Simulation summary

Task: estimate the r²SCAN+rVV10 result for Bi3 Sb1 Se4 Te2 [R3m].
Answer: static εr 105

Task: estimate the r2SCAN result for F1 S1 Tm1 [P6_3/mmc] (remark: 4f moments left out).
Answer: magnetic moment per atom 0.0 μ_B/atom